First-principles data

harmonic transition-state theory on RPBE//rev-vdW-DF2 run on the reaction SiH3Cl* → SiH3* + Cl* on Si-terminated Mo3Si(110) precovered with 3.7 PF3 per nm², 1.35 nm² cell (remark: the layer rearranges into a higher form than its reference, and a lower one may exist; the reactant is unbound in this method, so this means little) finished: log10(k1/s⁻¹), forward step, T = 200 °C = 7.0, log10(k1/s⁻¹), forward step, T = 300 °C = 8.0, log10(k1/s⁻¹), forward step, T = 400 °C = 8.7
harmonic transition-state theory on r2SCAN+rVV10//rev-vdW-DF2 run on ALD surface step SiH4* + Cl* → SiH3* + HCl* on Ir(111) with 7.8 nm⁻² of preadsorbed Cl, cell cross-section 1.03 nm^2 (remark: the same calculation in rev-vdW-DF2 missed its lab check on clean surfaces' barriers; a pose with a barely broken bond is lower; an adsorbed state may be short-lived; only a state on top of the layer, and a chemisorbed one may have been missed; it may split as it lands; the search may have missed a lower arrangement of the layer; only an estimate, as no saddle converged) finished: log₁₀(k1/s⁻¹), forward step, per site with θ = 1 for each adsorbed reactant, T = 200 °C = 13.0, log₁₀(k1/s⁻¹), forward step, per site with θ = 1 for each adsorbed reactant, T = 300 °C = 13.1, log₁₀(k1/s⁻¹), forward step, per site with θ = 1 for each adsorbed reactant, T = 400 °C = 13.1
harmonic transition-state theory on rev-vdW-DF2 run on reaction MoCp(CO)2(NO)* → MoCp(CO)2* + NO* on Mo(110) precovered with 9.1 NH per nm², cell cross-section 1.75 nm^2 (remark: this method missed its lab check on clean surfaces' barriers; the layer has a lower arrangement that the search missed; the layer rearranges into a higher form than its reference, and a lower one may exist; may be too fast, as any rise to the separated fragments isn't counted) finished: log10(k1/s⁻¹), forward step, T = 200 °C = 3.6, log10(k1/s⁻¹), forward step, T = 300 °C = 5.3, log10(k1/s⁻¹), forward step, T = 400 °C = 6.4, log10(reaction probability per collision from the gas) at 300 °C, site blocking by the layer ignored = 0.0
harmonic transition-state theory on r2SCAN+rVV10//rev-vdW-DF2 run on the reaction SiH3N(CH3)2* → SiH2N(CH3)2* + H* on Si-terminated tetragonal MoSi2(112) precovered with 14.5 F per nm², 1.24 nm² cell (remark: the same calculation in rev-vdW-DF2 missed its lab check on clean surfaces' barriers; the surface itself rearranges; the layer has a lower arrangement that the search missed; the barrier may be too high, as the path starts above the reactants' lowest state; the layer rearranges into a higher form than its reference, and a lower one may exist; may include a further rebuilding of the surface; may be too fast, as any rise to the separated fragments isn't counted) finished: log10(k1/s⁻¹), forward step, T = 200 °C = 1.5, log10(k1/s⁻¹), forward step, T = 300 °C = 3.6, log10(k1/s⁻¹), forward step, T = 400 °C = 5.1
harmonic transition-state theory on RPBE//rev-vdW-DF2 run on decomposition of SiHCl3* into SiHCl2* and Cl* over Si-terminated C54 TiSi2(111) with CH3CH(CH3)O preadsorbed at 4.4 × 10¹⁴ cm⁻², cell cross-section 1.36 nm^2 (remark: the surface itself rearranges; the layer rearranges into a lower form than its reference; the layer has a lower arrangement that the search missed; counts from the reactant's rearranged layer; the search may have missed a lower arrangement of the layer; the barrier may be too low, as DFT didn't follow the whole path; a lower path may have been missed; the reactant is unbound in this method, so this means little) finished: log10(k1/s⁻¹), forward step, T = 200 °C = -14.6, log10(k1/s⁻¹), forward step, T = 300 °C = -9.8, log10(k1/s⁻¹), forward step, T = 400 °C = -6.4
harmonic transition-state theory on RPBE//rev-vdW-DF2 run on reaction H2O* + O* → 2 OH* on Al/Cu-terminated η2-CuAl(001) (axes b < c < a) finished: log₁₀(k1/s⁻¹), forward step, per site with θ = 1 for each adsorbed reactant, T = 200 °C = 11.0, log₁₀(k1/s⁻¹), forward step, per site with θ = 1 for each adsorbed reactant, T = 300 °C = 11.2, log₁₀(k1/s⁻¹), forward step, per site with θ = 1 for each adsorbed reactant, T = 400 °C = 11.4, log10 of the reverse rate constant in s⁻¹ at 300 °C, per site at unit coverages = 4.6
harmonic transition-state theory on optB88-vdW//rev-vdW-DF2 run on Zr(C2H4)Cl3(ads) → ZrCl3(ads) + C2H4(ads) on Al-terminated ZrAl3-type ZrAl3(110) (remark: the same calculation in rev-vdW-DF2 missed its lab check on barriers) finished: log10(k1/s⁻¹), forward step, T = 200 °C = 1.5, log10(k1/s⁻¹), forward step, T = 300 °C = 3.5, log10(k1/s⁻¹), forward step, T = 400 °C = 5.0, log10 of the reverse rate constant in s⁻¹ at 300 °C, per site at unit coverages = 7.3
harmonic transition-state theory on RPBE//rev-vdW-DF2 run on surface reaction CHCHNH2_ads → CHCHNH_ads + H_ads on NiSi(010) terminated by both Ni and Si atoms (axis convention b < a < c) finished: log10(k1/s⁻¹), forward step, T = 200 °C = 9.6, log10(k1/s⁻¹), forward step, T = 300 °C = 10.4, log10(k1/s⁻¹), forward step, T = 400 °C = 10.9, log10 of the reverse rate constant in s⁻¹ at 300 °C, per site at unit coverages = 3.9
harmonic transition-state theory on RPBE//rev-vdW-DF2 run on Ta(CH3)3Cl–Cl bond-breaking step Ta(CH3)3Cl2* → Ta(CH3)3Cl* + Cl* on Si-terminated TaSi2(10-12) with 3.9 N(CH3)2 nm⁻² preadsorbed, cell cross-section 1.53 nm^2 (remark: may be too fast, as any rise to the separated fragments isn't counted; the reactant is unbound in this method, so this means little) finished: log10(k1/s⁻¹), forward step, T = 200 °C = -10.6, log10(k1/s⁻¹), forward step, T = 300 °C = -6.7, log10(k1/s⁻¹), forward step, T = 400 °C = -3.9
harmonic transition-state theory on rev-vdW-DF2 run on the reaction Al(C2H5)2F* → Al(C2H5)2* + F* on Al-terminated Ni2Al3(10-11) (remark: this method missed its lab check on barriers) finished: log10(k1/s⁻¹), forward step, T = 200 °C = 6.6, log10(k1/s⁻¹), forward step, T = 300 °C = 7.6, log10(k1/s⁻¹), forward step, T = 400 °C = 8.4, log10 of the reverse rate constant in s⁻¹ at 300 °C, per site at unit coverages = 8.5, log10 of the reactive sticking coefficient at 300 °C = 0.0
harmonic transition-state theory on optB88-vdW//rev-vdW-DF2 run on reaction Al(CH3)* → Al* + CH3* on Al/Cu-terminated θ-CuAl2(101) (remark: the same calculation in rev-vdW-DF2 missed its lab check on barriers) finished: log10(k1/s⁻¹), forward step, T = 200 °C = 3.7, log10(k1/s⁻¹), forward step, T = 300 °C = 5.0, log10(k1/s⁻¹), forward step, T = 400 °C = 6.0, log10 of the reverse rate constant in s⁻¹ at 300 °C, per site at unit coverages = 6.3
harmonic transition-state theory on RPBE//rev-vdW-DF2 run on dissociation of adsorbed SiH3Cl into SiH2Cl* and H* on Si-terminated WSi2(112) (tetragonal phase) bearing 4.8 CH3 per nm², cell cross-section 1.24 nm^2 (remark: the surface itself rearranges; the layer rearranges into a higher form than its reference, and a lower one may exist; the reactant is unbound in this method, so this means little) finished: log10(k1/s⁻¹), forward step, T = 200 °C = -7.5, log10(k1/s⁻¹), forward step, T = 300 °C = -4.0, log10(k1/s⁻¹), forward step, T = 400 °C = -1.6
harmonic transition-state theory on r2SCAN+rVV10//rev-vdW-DF2 run on reaction Rh(EtCp)(cod)* → Rh(cyclo[CH2CH2CHCHCH2CHCHCH])(EtCp)* + H* on Rh(211) precovered with 7.3 CO per nm², 1.78 nm² cell, cod: 1,5-cyclooctadiene (remark: the same calculation in rev-vdW-DF2 missed its lab check on clean surfaces' barriers; the saddle has no imaginary mode on a rigid slab; the slab's lower magnetic state isn't used; may be too fast, as any rise to the separated fragments isn't counted) finished: log10(k1/s⁻¹), forward step, T = 200 °C = 3.1, log10(k1/s⁻¹), forward step, T = 300 °C = 4.8, log10(k1/s⁻¹), forward step, T = 400 °C = 6.0, log10(reaction probability per collision from the gas) at 300 °C, site blocking by the layer ignored = 0.0
harmonic transition-state theory on r2SCAN+rVV10//rev-vdW-DF2 run on reaction CoCp(CO)* → Co(Cp)* + CO* on Co(0001) (remark: the same calculation in rev-vdW-DF2 missed its lab check on barriers) finished: log10(k1/s⁻¹), forward step, T = 200 °C = 8.5, log10(k1/s⁻¹), forward step, T = 300 °C = 9.3, log10(k1/s⁻¹), forward step, T = 400 °C = 9.9, log10 of the reverse rate constant in s⁻¹ at 300 °C, per site at unit coverages = 9.8
harmonic transition-state theory on rev-vdW-DF2 run on CH2C(N)NC* → CH2CN* + CN* on Al/Ru-terminated RuAl(110) (remark: this method missed its lab check on barriers) finished: log10(k1/s⁻¹), forward step, T = 200 °C = 4.8, log10(k1/s⁻¹), forward step, T = 300 °C = 6.5, log10(k1/s⁻¹), forward step, T = 400 °C = 7.7, log10 of the reverse rate constant in s⁻¹ at 300 °C, per site at unit coverages = 4.9
harmonic transition-state theory on optB88-vdW//rev-vdW-DF2 run on surface dissociation step CHCNH2* + * → CHCNH* + H* on Co/Si-terminated CoSi2(110) (remark: the same calculation in rev-vdW-DF2 missed its lab check on barriers) finished: log10(k1/s⁻¹), forward step, T = 200 °C = -0.5, log10(k1/s⁻¹), forward step, T = 300 °C = 1.7, log10(k1/s⁻¹), forward step, T = 400 °C = 3.3, log10 of the reverse rate constant in s⁻¹ at 300 °C, per site at unit coverages = 5.0, log10 of the reactive sticking coefficient at 300 °C = 0.0